First-principles data

Crystal	Symmetry	Case	Theory	Remark	Result
plasma-free, thermal ALD of MnP-type RhSi on its own Si-terminated (011) face (indexed with b < a < c), dosing RhF6 before SiH2Cl2	-	doses: 10 Pa for 2 s then 100 Pa for 10 s, with 5 s purges	a mean-field microkinetic model on rev-vdW-DF2 (worse than guessing on published processes)	this model missed its lab check; some by-products' volatility is assumed; saturation is unsure, as dense layers rebuild the surface; rests on which adsorbates are assumed to crowd each other; the precursor may go on decomposing, so the real window may end far lower; the film may be impure; by-products leave only because the model's crowding weakens their binding; a dose's limit may be the assumed depth at some temperatures	lower bound of the atomic layer deposition temperature window, scanned over 50–400 °C 375 °C; upper bound of the ALD temperature window, 50–400 °C scan 400 °C
adsorbate-free amorphous HfO2	-	etch step *Hf + *OH + HCl(g) → *Hf-Cl + H2O(g) (HCl turning OH into H2O; once the site has reacted with 1 HCl), 1.19 nm² surface cell	ωB97M-V//r²SCAN+rVV10	not checked against measurements; one patch of a glass that a learned potential made	ΔE_ads before reaction (negative if bound) -0.49 eV; E_rxn, isolated reactants to isolated products 0.17 eV; reaction energy with products still adsorbed, relative to the separated reactants -0.09 eV; product desorption energy 0.26 eV
Fe	Im-3m, no. 229	1/2⟨111⟩ screw dislocation with an C interstitial, 1/2⟨111⟩ dislocation, line along ⟨111⟩, one defect every 7.4 Å along the dislocation	RPBE	-	shortest interatomic distance to C at the core 1.95 Å; Löwdin atomic charge of C at the dislocation core -1.01 e; lowest-energy site to core center distance 1.0 Å; excess Voronoi volume of the lowest-energy site, evaluated in the undecorated dislocation core 3.8 %
one added water molecule (whole or as two hydroxyls) in amorphous In-Ga oxide (In:Ga = 1:1)	-	averaged over void-adjacent sites	HISS	a learned potential made the glass; not checked against measurements, and a related check on crystals missed	E(2 OH) − E(intact molecule) -0.40 eV
InTi2C MAX phase	-	-	r²SCAN + spin-orbit coupling	not checked against measurements	product of bulk resistivity and electron mean free path for current along a, with constant mean free path 14.5 ×10⁻¹⁶ Ω m²; ρ₀λ product along c (constant mean free path approximation) 78.5 ×10⁻¹⁶ Ω m²; product of bulk resistivity and electron mean free path, averaged over current directions, with constant mean free path 19.9 ×10⁻¹⁶ Ω m²
ordinary silicon-silicon bond near the boundary between nitridated SiO2 and the Si(001) surface	-	1.2 Å from interface 1 on the Si side	TASK	one site in one model; shallow levels aren't counted	most stable charge state over the full Si bandgap 0.00 e
GaAs (space group F-43m) doped with Se to 1.4×10²¹ cm⁻³ (6.25% substitution of As)	-	regularly spaced neutral dopants, constrained to the pristine r2SCAN cell, no SO coupling	HSE06 on r²SCAN geometries	this method missed its lab check; the sampled k-points may miss some valleys	blue shift of the absorption edge of the undoped host at the same electron concentration in jellium 0.875 eV; Drude effective mass of the pure host with as many conduction electrons on a homogeneous positive background 0.233 m_e; unscreened free-carrier plasma energy of the undoped crystal with as many electrons and a uniform neutralising background 2.85 eV
gaseous ScCp	-	name: (cyclopentadienyl)scandium	ωB97M-V without VV10//ωB97X-D3(BJ)	-	total dipole moment 0.34 D
conversion of the ring substituent C(CH2)2 to C(CH)(CH2) in adsorbed cyclo[C(C(CH2)2)CH(O)CHC(C)CHCH], with release of H* onto Ru(0001)	-	-	harmonic transition-state theory on optB88-vdW//rev-vdW-DF2	the same calculation in rev-vdW-DF2 missed its lab check on barriers	log10 of the rate constant of the forward reaction in s⁻¹ at 200 °C 3.6; log10 of the rate constant of the forward reaction in s⁻¹ at 300 °C 5.3; log10 of the rate constant of the forward reaction in s⁻¹ at 400 °C 6.6; log10 of the reverse rate constant in s⁻¹ at 300 °C, per site at unit coverages 6.8
diffusion of the Si vacancy along the coincidence interface of tetragonal MoSi2(110) with TiN(001)	-	6:12 heterointerface supercell, azimuthal angle 1.7°, misfit strain of 2.7% and -3.8% accommodated in TiN	DFT (r2SCAN)	this method missed its lab check; an idealized interface	migration energy along [-111] 0.71 eV; in-plane diffusion barrier normal to [-111] 0.71 eV; lowest activation energy for migration along the boundary minus that in the bulk 0.13 eV; migration barrier in the easiest direction minus the bulk's, plus the segregation energy -1.90 eV
amorphous InGaZnO4 (quenching rate = 3 K/ps) with one O atom replaced by N	-	O site with d(O–Ga) = 1.87 Å, d(O–Zn) = 2.06 Å, d(O–In) = 2.12 Å in the defect-free cell	HISS	a learned potential made the glass; not checked against measurements, and a related check on crystals missed; a single hole may be bound too weakly; one site in one model	(0/+1) CTL below the CBM 1.51 eV; (−1/0) CTL below the CBM 1.50 eV; (0/+1) CTL above the VBM 1.89 eV; (−1/0) CTL above the VBM 1.89 eV
otherwise H-covered Si(001)-2×1	-	reaction NH3(g) → NH2* + H* (dissociative adsorption) at the two atoms of one dimer (bare Ge and bare Ge), 2.36 nm² cell	RPBE//r²SCAN+rVV10	r2SCAN+rVV10 missed its lab check on barriers	activation energy from the adsorbed state 1.28 eV; apparent activation energy (TS relative to the separated reactants) 0.60 eV; reverse barrier 1.21 eV
Si-Si cleavage reaction between F⁻(aq) and the Si(SiH3)2F-SiH3 cluster model of silicon	-	associative pathway, 3 additional explicit waters, etchant concentration 1 mol/L	DLPNO-CCSD(T)/CBS//B3LYP-D4 plus ωB97M-V/SMD solvation	this method missed its lab check	free energy of the pre-reaction complex with respect to the isolated reactants at 25 °C 35.1 kJ/mol; Gibbs energy change from the separated reactants to the first intermediate (adduct) at 25 °C 17.2 kJ/mol; ΔG(IM2) relative to isolated reactants (bond cleaved, new group on central atom, T = 25 °C) 75.9 kJ/mol; ΔG(TS3) vs. separated reactants (Si–O formation, H transfer, 25 °C) 85.5 kJ/mol; free energy of the product complex with respect to the isolated reactants at 25 °C -75.5 kJ/mol
the reaction H2O* + I* → HI* + OH* on Al-terminated γ-TiAl(110)	-	-	optB88-vdW//rev-vdW-DF2	the same calculation in rev-vdW-DF2 missed its lab check; a lower minimum lies just before the saddle	energy barrier measured from the isolated adsorbed reactants 0.55 eV
gaseous NFCl2	-	name: dichlorofluoroamine	ωB97X-D3(BJ)	-	Hirshfeld charge q(N) 0.01 e; Hirshfeld charge q(F) -0.06 e; Hirshfeld (stockholder) charge of each Cl atom 0.03 e
wurtzite-type Al0.67Sc0.33N with calcium substituted on 2.08% and titanium on 2.08% of the cation sites	-	fully relaxed, single Al30Sc16TiCaN48 SQS, single domain	r²SCAN+rVV10	-	electronic (clamped-ion) part of the piezoelectric coefficient e33 -0.51 C/m²; internal-strain term of e33 3.14 C/m²; clamped-ion C33 355 GPa
hydrolytic Si–N scission by the acid H3O⁺(aq) in a Si(NH2)2(OH)-NH2 cluster representing silicon nitride	-	associative pathway, 3 additional explicit waters, etchant concentration 1 mol/L	PBE0-D3(BJ)/SMD//B3LYP-D4	this method missed its lab check	free energy of the pre-reaction complex with respect to the isolated reactants at 25 °C -27.9 kJ/mol; G_rel of the 1st TS (forming Si–O bond, 25 °C, zero at separated reactants) -2.2 kJ/mol; free energy of the second transition state (3 hydrogen transfers) with respect to the isolated reactants at 25 °C -12.7 kJ/mol; G_rel of intermediate 2 (adduct, 25 °C, reference: reactants at infinite separation) -85.9 kJ/mol; TS3 free energy vs. free reactants (Si-N bond rupture, 25 °C) -52.1 kJ/mol; free energy of the product complex with respect to the isolated reactants at 25 °C -126.2 kJ/mol
α-cristobalite SiO2(101) with 4.9 single silanols per nm²	-	C atom (in C10H10ClHf; bonded to H, 2 C and Hf; one of 10 alike) of the adsorbed product of the step O-H* + HfCp2Cl2 → O-Hf(C5H5)2Cl* + HCl, coverage 0.61 per nm²	PBEsol ΔSCF on r²SCAN+rVV10 geometries	not checked against measurements; the product may have lower forms	core-level C 1s binding-energy shift (relative to C bonded to H, 2 C and Hf in gaseous HfCp2Cl2) -0.03 eV
Ce-doped Pca21 ZrO2, 12.5% of cation sites, with (010)-layered dopants occupying adjacent cation planes in sequence	-	Zr28Ce4O64 cell at zero stress, most favorable ferroelectric switching path found without constraints in 32 formula units	DFT (LDA)	not checked against measurements	energy barrier to polarisation reversal, ΔEb 8.8 meV per formula unit
the gas-phase dissociative ionization e⁻ + Br2 → Br⁺ + Br + 2 e⁻	-	parent molecule: bromine	CCSD(T)//ωB97X-D3(BJ)	-	Eth (thermochemical, 0 K) 13.51 eV
reaction SiN(CH3)2* → N(CH3)2* + Si* on Si-terminated HfSi(210) (axes b < c < a)	-	-	harmonic transition-state theory on RPBE//rev-vdW-DF2	-	log10 of the rate constant of the forward reaction in s⁻¹ at 200 °C 5.9; log10 of the rate constant of the forward reaction in s⁻¹ at 300 °C 7.3; log10 of the rate constant of the forward reaction in s⁻¹ at 400 °C 8.2; log10 of the reverse rate constant in s⁻¹ at 300 °C, per site at unit coverages 6.4
gas-phase reaction Ru(C6H6) + Si(OH)4 → RuH(OSi(OH)3)(C6H6)	-	second reactant: a molecular model of a silanol, in a model with no Si-H; surface modeled: silica	ωB97X-V	-	atomic charge of Ru in the first reactant from Hirshfeld population analysis 0.20 e
GeH(GeH3)F-GeH3(aq)	-	pre-attack state, target bond denoted by the dash	B3LYP-D4/C-PCM	-	d(Ge–Ge) for the bond to the leaving group 2.442 Å
wurtzite GaN	P63mc	Sc on Ga's site next to a vacancy of Ga, net spin 1 μB at charge -2 and 0 μB at charge -3	HISS + one-dimensional multiphonon theory with HSE06 coupling	such values missed their lab check badly, and real capture can be far faster	electron capture cross section by direct multiphonon emission at 300 K for the defect in charge state -2 2.5e-21 cm²